Computed values

r2SCAN+U predicts that MgCuP2O7 (space group P2_1/c, monoclinic) has a net magnetic moment of 0.0 μB/atom. G₀W₀@r2SCAN, before the exciton gives TbRb5O4 (space group Pmmn, orthorhombic) (remark: 4f levels left out) a computed band gap by G0W0, before the exciton of 3.78 eV. HSE predicts that MgCuO2 (space group Cmme, orthorhombic) has a free path beyond which half of the heat is carried at 300 K by the Boltzmann equation in HSE06 of 48.0 nm, a share of the heat-carrying phonons' scattering that is by four-phonon collisions at 300 K by the Boltzmann equation in HSE06 of 8.5 % and a rise in the lattice thermal conductivity in HSE06 at 300 K with one isotope of each element of 2.7 %. r2SCAN+U predicts that FeMnY2O6 (space group P2_1/c, monoclinic) has a density of 5.65 g/cm³ and an energy above competing phases of 20 meV/atom. r²SCAN gives the (103) surface of HfZr7 (space group Immm) a work function of 3.7 eV. HSE predicts that alpha-MoMnO4 (carriers: electrons) (remark: without spin-orbit coupling) has a least vertical distance from the electrons' band to the next, near its edge, in HSE06, up to 5 eV of 0.02 eV. Boltzmann equation in the hybrid HSE06 predicts that Zn2HgSe3 (space group Cc, monoclinic) has a share of the lattice thermal conductivity that is tunnelling between modes at 300 K by the Boltzmann equation in HSE06 of 5.79 %, a ratio of the best direction's lattice thermal conductivity to the worst's at 300 K by the Boltzmann equation in HSE06 of 1.28, a lattice thermal conductivity in its worst direction at 300 K by the Boltzmann equation in HSE06 of 1.95 W/(m K), a mean width of the phonons, as a share of their frequency, at 300 K by the Boltzmann equation in HSE06 of 2.74 % and a mean lattice thermal conductivity in HSE06 at 300 K of 2.29 W/(m K). r2SCAN0 gives Ta2AlO6 (space group Cmmm, orthorhombic) a computed band gap of 2.2 eV. r²SCAN gives the (411) IrRh8 surface (space group I4/mmm, tetragonal) a work function of 4.9 eV. r2SCAN+rVV10 gives the (010) ReGd2C2 surface (space group Pnma, orthorhombic) a work function of 3.6 eV. HSE gives CaAsP2 (space group P-1, triclinic) a computed least direct gap of 0.44 eV, a density of 3.46 g/cm³ and an energy above competing phases of 11 meV/atom. r2SCAN0 predicts that Ca2Hf3O8 (space group C2/m) has a static dielectric constant of 13. r²SCAN gives KIrSe2 (space group R-3m) a shear modulus of 36 GPa and a Young's modulus of 91 GPa. r²SCAN gives Si3As4 (space group P-43m, cubic) a computed band gap of 0.7 eV. r2SCANh gives Ti2Sc2O7 (space group P-1, triclinic) a formation energy of -3.6 eV/atom. r²SCAN gives the (101) Nb2CaO6 surface (space group P2_1/c, monoclinic) a surface energy of 1.1 J/m2. Boltzmann equation in r2SCAN gives Al2RaO4 (space group P6_322, hexagonal) a share of the lattice thermal conductivity that is tunnelling between modes at 300 K by the Boltzmann equation in r2SCAN of 23.98 %, a ratio of the lattice thermal conductivity in r2SCAN at 300 K in the best direction to that in the worst of 2.14, a lattice thermal conductivity in r2SCAN at 300 K in the worst direction of 1.78 W/(m K), a mean width of the phonons, as a share of their frequency, in r2SCAN at 300 K of 5.6 % and a mean lattice thermal conductivity at 300 K by the Boltzmann equation in r2SCAN of 2.45 W/(m K). phonons at Γ and the response to a field (r2SCAN) gives B3 AlSb a static permittivity, as AMSET was given it of 11.5 and a polar phonon's effective energy of 41 meV. Boltzmann equation in r2SCAN, with Zn's mass set to 9 predicts that ZnGeAsP (space group I212121) (temperature: 300, mass of: Zn, mass: 9.0) has a mean lattice thermal conductivity at 300 K by the Boltzmann equation in r2SCAN, with one element's mass changed of 32.06 W/(m K), a lattice thermal conductivity in its best direction at 300 K by the Boltzmann equation in r2SCAN, with one element's mass changed of 33.38 W/(m K), a lattice thermal conductivity in its worst direction at 300 K by the Boltzmann equation in r2SCAN, with one element's mass changed of 30.71 W/(m K), a ratio of the best direction's lattice thermal conductivity to the worst's at 300 K by the Boltzmann equation in r2SCAN, with one element's mass changed of 1.09, a mean lattice thermal conductivity with one isotope of each element at 300 K by the Boltzmann equation in r2SCAN, with one element's mass changed of 34.64 W/(m K) and a mean width of the phonons, as a share of their frequency, at 300 K by the Boltzmann equation in r2SCAN, with one element's mass changed of 0.40 %. r²SCAN gives the (111) antiperovskite TlTi3C surface a surface energy of 2.2 J/m2. r²SCAN predicts that ordered CdGeAs1.5P0.5 (space group C2, monoclinic) has a volume of 25 Å³/atom. r²SCAN predicts that PdMgSr (space group Pnma, orthorhombic) has a computed band gap of 0.0 eV. r²SCAN gives NaMnGe2O6 (space group C2/c) a bulk modulus of 93 GPa. the Boltzmann equation for a metal (on r2SCAN's electron-phonon coupling, with PBEsol's spin-orbit correction) predicts that NbHf2Te2 (space group I4/mmm, tetragonal) has a mean free path of electrons at 300 K in r2SCAN, with any correction for spin-orbit coupling of 5.6 nm, a phonon-limited resistivity at 300 K in r2SCAN, with any correction for spin-orbit coupling of 41.64 μΩ cm, a resistivity at 300 K of a square wire 8 nm wide in r2SCAN, with any correction for spin-orbit coupling of 43.9 μΩ cm, a Drude lifetime of the electrons at 300 K in r2SCAN, with any correction for spin-orbit coupling of 10.2 fs, a ratio of the highest to the lowest resistivity by direction of 6.59 and a phonon-limited resistivity at 300 K along the best direction of 29.87 μΩ cm.